Computed values

Calculations on a free-standing TiO₂(110) thin film (rutile, P42/mnm, 6 cation layers) (2×1 cell, bare, doped with 1 Zn for Ti and 1 O vacancy per 38 Å² cell, dopants in the outermost cation layer) with r2SCAN+rVV10 (remark: not checked against measurements) yield an average effective coordination number (ECN) of zinc atoms of 5.0, an average Zn bond length of 2.091 Å, an average q_Bader(Zn) of 1.37 e, a min. V_O–Zn spacing of 4.57 Å and a mean per-bond change in bond vector at large distances from the dopants of 0.03 Å.